Calculated properties

Q: What does AMSET without the carriers' screening of phonons (r²SCAN's bands fitted to HSE06's, with spin-orbit coupling) give for Ge$_{2}$As$_{3}$P (space group Pmm2) (temperature: 900, bands: hse06, carriers: holes, doping: 19)?
A: The p-type carrier mobility at 900 K computed with AMSET is 52 cm² V⁻¹ s⁻¹, the AMSET-calculated p-type mobility at 900 K along the axis with the second-highest mobility is 42 cm² V⁻¹ s⁻¹, the relative contribution of polar optical phonons to hole scattering in the pure crystal at 900 K is 75 %, the inverse hole lifetime due to polar phonons in the impurity-free crystal at 900 K is 26.0 per ps, the μ$_{p}$ from AMSET at 900 K and 10¹⁹ holes/cm³ is 31 cm² V⁻¹ s⁻¹ and the hole conductivity σ$_{p}$ from AMSET (10¹⁹ holes/cm³, 900 K) is 50 S/cm.

Task: estimate the r²SCAN+rVV10 result for a (1 0 0) slab of AgSi$_{2}$SbAs$_{2}$ (space group Cmc2$_{1}$).
Answer: ionization potential (IP) 5.13 eV

Task: estimate the r2SCAN meta-GGA result for LiBiTe2O8 (space group C2/c).
Answer: net magnetic moment μ 0.00 μB/atom

Q: What does r²SCAN+rVV10 give for CrB-type SrGe?
A: The degree of current spin polarization (negative when minority-spin dominated) is 0.00 %, the rms Fermi velocity is 5.20 10⁵ m/s, the lowest intraband plasma frequency over all polarization directions is 1.52 eV, the resistivity scaling figure of merit ρ$_{0}$ × λ is 41.1 10⁻¹⁶ Ω m², the resistivity × electron MFP, best axis is 25.7 10⁻¹⁶ Ω m² and the ρλ along the worst axis is 91.2 10⁻¹⁶ Ω m².

Q: What does HSE06 hybrid DFT give for rock-salt CaTe (space group Fm$\bar{3}$m)?
A: The net magnetic moment μ is 0.00 μB/atom.

Task: estimate the AMSET without the carriers' screening of phonons (r²SCAN's bands fitted to HSE06's, with spin-orbit coupling) result for Mg$_{2}$HgTe$_{3}$ (magnesium mercury telluride) (space group I$\bar{4}$m2) (temperature: 900, bands: hse06, carriers: holes, doping: 19).
Answer: p-type Seebeck coefficient S (10¹⁹ cm⁻³, 900 K, AMSET) 466 μV K⁻¹, AMSET power factor S²σ at optimal hole doping at 900 K 7.5 μW/(cm K²), p-type PF_max (AMSET, best axis, 900 K) 10.7 μW/(cm K²), AMSET peak σS² along the most favorable axis divided by σS² along the least favorable axis at equal p-type doping and 900 K 9.0 and dimensionless figure of merit at 900 K, optimized over hole concentration, for an assumed phonon thermal conductivity 0.49

Task: estimate the the Boltzmann equation for a metal (on r²SCAN's electron-phonon coupling, with PBEsol's spin-orbit correction) result for Pt$_{5}$Te$_{6}$ (platinum telluride) (space group R$\bar{3}$m) (spin-orbit: if heavy).
Answer: intrinsic (phonon-limited) resistivity ρ$_{e}$-ph at T = 300 K (r²SCAN plus SOC correction, if any) 26.45 μΩ-cm, phonon-limited electrical resistivity at 300 K in the lowest-resistivity direction 19.35 μΩ-cm, electrical resistivity anisotropy ratio (max/min) 5.16, electronic mean free path ℓ at T = 300 K from r²SCAN, with any spin–orbit coupling correction included 8.1 nm, Drude relaxation time at 300 K (r2SCAN, with any spin-orbit correction) 12.7 fs and r2SCAN square-wire resistivity ρ (w = 8 nm, T = 300 K, any SOC correction included) 34.1 μΩ-cm

Task: estimate the HSE06 hybrid DFT result for BN (space group Amm2).
Answer: formation enthalpy -1.17 eV atom⁻¹
In the lab, BN (phase not stated) shows a formation enthalpy of -254.4 kJ/mol, or -1.318 eV/atom (298 K).

Task: estimate the r2SCAN meta-GGA result for a (1 1 0) slab of Cs$_{4}$VSe$_{4}$ (cesium vanadium selenide) (space group P4$_{2}$/nmc).
Answer: ionization potential (IP) 2.48 eV

Q: What does G₀W₀@r²SCAN give for Zn2SiAs3 (space group Imm2) (start: r²SCAN)?
A: The excited-electron lifetime at 2 eV from one-shot GW is 21.9 fs, the electron λ$_{inel}$ (2 eV, G₀W₀) is 9.5 nm, the hot-hole lifetime at 2 eV (G0W0) is 3.3 fs, the hole IMFP at 2 eV (G0W0) is 1.4 nm and the electron λ$_{inel}$ (5 eV, G₀W₀) is 2.0 nm.

Task: estimate the r2SCAN meta-GGA result for a (3 0 $\bar{1}$) slab of Zn$_{2}$Si$_{2}$As$_{3}$P (space group C2).
Answer: E$_{surf}$ 0.85 J m-2

Q: What does r²SCAN+rVV10 give for a (1 4 0) slab of Ti$_{3}$Ru$_{2}$OsP$_{3}$ (titanium ruthenium osmium phosphide) (space group Amm2)?
A: The E$_{vac}$ − E$_{F}$ is 4.35 eV.

Task: estimate the r2SCAN meta-GGA result for WTi$_{2}$B$_{2}$C$_{2}$ (space group P$\bar{6}$m2).
Answer: net magnetic moment μ 0.00 μB/atom

Task: estimate the r2SCAN meta-GGA result for CdZn$_{3}$Mn$_{4}$S$_{8}$ (cadmium zinc manganese sulfide) (space group Cmm2).
Answer: K$_{0}$ 66 GPa

Task: estimate the Boltzmann equation in the hybrid HSE06 result for TaK$_{2}$SbO$_{6}$ (space group Fm$\bar{3}$m) (temperature: 300).
Answer: average lattice thermal conductivity at 300 K from the Boltzmann transport equation (HSE06) 18.68 W m-1 K-1, smallest principal value of the HSE06 BTE lattice thermal conductivity tensor at 300 K 18.68 W m-1 K-1, ratio of κ$_{L}$ along the most conductive direction to that along the least conductive at 300 K (Boltzmann transport, HSE06) 1.00, mode-averaged relative phonon linewidth ⟨Γ/ω⟩ (HSE06 + BTE, 300 K) 0.89 % and off-diagonal fraction κ$_{OD}$/κ$_{L}$ at 300 K from phonon Boltzmann transport at the HSE06 level 2.49 %

Q: What does r2SCAN meta-GGA give for SrHgO2 (space group R-3m)?
A: The density ρ is 6.58 g/cm3, the energy relative to competing phases is -162 meV/atom and the cohesive energy of the solid is 3.82 eV atom⁻¹.